Computed values

Ir4Rh4Zn4Al3Ga [P-42m]; PET-OMAD-S (machine-learned potential); G_VRH 97.91 GPa; VRH Young's modulus 253.8 GPa; elastic constant C11 308.6 GPa; elastic constant C12 157.0 GPa; elastic constant C13 157.7 GPa; elastic constant C33 307.0 GPa
ordered Cd0.8Hg0.2S0.8Te0.2 [Imm2]; Stillinger-Weber (force field); G_VRH 31.10 GPa; VRH Young's modulus 79.21 GPa; Poisson's ratio from the Hill-averaged bulk and shear moduli 0.274; polycrystalline longitudinal sound velocity 4.194 km s⁻¹; aggregate shear-wave velocity VS 2.341 km s⁻¹; Debye temperature from elastic wave velocities 260.2 K
CuNiPt2 [P-1]; PET-OMat-S (machine-learned potential); G_VRH 64.21 GPa; VRH Young's modulus 173.9 GPa; Poisson's ratio from the Hill-averaged bulk and shear moduli 0.354; polycrystalline longitudinal sound velocity 4.261 km s⁻¹; aggregate shear-wave velocity VS 2.025 km s⁻¹; Debye temperature from elastic wave velocities 284.2 K
praseodymium oxytelluride [P-3m1]; MACE-MPA-0 (machine-learned potential); G_VRH 38.64 GPa; VRH Young's modulus 99.34 GPa; elastic constant C11 120.8 GPa; elastic constant C12 57.22 GPa; elastic constant C13 49.94 GPa; elastic constant C33 139.4 GPa
antifluorite K2O [Fm-3m]; AM05; G_VRH 13.10 GPa; VRH Young's modulus 34.09 GPa; elastic constant C11 64.21 GPa; elastic constant C12 10.68 GPa; elastic constant C44 7.76 GPa
GaBN2 [R3m]; DFT (PBEsol); G_VRH 129.3 GPa; VRH Young's modulus 330.3 GPa; elastic constant C11 386.6 GPa; elastic constant C12 182.8 GPa; elastic constant C13 111.6 GPa
TiNb3C2P2 [P3m1]; MACE-MPA-0 (machine-learned potential); G_VRH 129.8 GPa; VRH Young's modulus 328.1 GPa; elastic constant C11 372.4 GPa; elastic constant C12 128.0 GPa; elastic constant C13 176.3 GPa; elastic constant C33 377.4 GPa
Mg2Y3Ga [P-3m1]; SevenNet-l3i5 (machine-learned potential); G_VRH 17.79 GPa; VRH Young's modulus 47.51 GPa; elastic constant C11 78.71 GPa; elastic constant C12 38.60 GPa; elastic constant C13 27.26 GPa; elastic constant C33 88.75 GPa
bismuth dioxide [C2/c]; DFT-LDA; G_VRH 53.73 GPa; VRH Young's modulus 140.9 GPa; Poisson's ratio from the Hill-averaged bulk and shear moduli 0.311; polycrystalline longitudinal sound velocity 4.537 km s⁻¹; aggregate shear-wave velocity VS 2.374 km s⁻¹
Sc2Fe7 [C2/m]; PET-OMat-S (machine-learned potential); G_VRH 48.62 GPa; VRH Young's modulus 126.2 GPa; Poisson's ratio from the Hill-averaged bulk and shear moduli 0.298; polycrystalline longitudinal sound velocity 5.048 km s⁻¹; aggregate shear-wave velocity VS 2.707 km s⁻¹; Debye temperature from elastic wave velocities 379.2 K
Ti3AlTe6 [R-3]; PET-OMat-S (machine-learned potential); G_VRH 21.00 GPa; VRH Young's modulus 49.48 GPa; elastic constant C11 74.90 GPa; elastic constant C12 15.91 GPa; elastic constant C13 18.88 GPa; elastic constant C33 20.50 GPa
CoNi7 [I4/mmm]; PET-OMat-S (machine-learned potential); G_VRH 95.58 GPa; VRH Young's modulus 247.2 GPa; elastic constant C11 277.4 GPa; elastic constant C12 159.5 GPa; elastic constant C13 160.6 GPa; elastic constant C33 278.4 GPa
Ta3Ir3Ge2Si [P-62m]; PET-OMat-S (machine-learned potential); G_VRH 95.03 GPa; VRH Young's modulus 251.6 GPa; elastic constant C11 390.3 GPa; elastic constant C12 178.4 GPa; elastic constant C13 172.6 GPa; elastic constant C33 322.7 GPa
K4NiPtSe4 [Cm]; SevenNet-l3i5 (machine-learned potential); G_VRH 10.36 GPa; VRH Young's modulus 27.62 GPa; Poisson's ratio from the Hill-averaged bulk and shear moduli 0.333; polycrystalline longitudinal sound velocity 3.105 km s⁻¹; aggregate shear-wave velocity VS 1.553 km s⁻¹; Debye temperature from elastic wave velocities 170.7 K
Mo3Ir2Cu3 [R32]; MACE-MPA-0 (machine-learned potential); G_VRH 71.47 GPa; VRH Young's modulus 194.9 GPa; elastic constant C11 335.6 GPa; elastic constant C12 193.5 GPa; elastic constant C13 195.5 GPa; elastic constant C33 302.9 GPa
Ti3V2Mn3 [Immm]; MACE-MPA-0 (machine-learned potential); G_VRH 62.33 GPa; VRH Young's modulus 167.1 GPa; Poisson's ratio from the Hill-averaged bulk and shear moduli 0.340; polycrystalline longitudinal sound velocity 6.344 km s⁻¹; aggregate shear-wave velocity VS 3.122 km s⁻¹; Debye temperature from elastic wave velocities 440.3 K